DFT results

Compound & Symmetry & Case & Method & Computed largest gap near E$_F$ [eV] & Computed HOMO-LUMO gap [eV] \\
\hline
CaMgAsO4F & C2/c & - & DFT (r2SCAN) & 5.113 & 5.113 \\
monoclinic Ga$_7$P$_3$As$_2$Sb$_2$ & Cm, #8 & gallium-site germanium (Ge$_{Ga}$) (site 3 of 7), 7.14% Ge doping & r2SCAN+SOC & 0.421 & 0.000 \\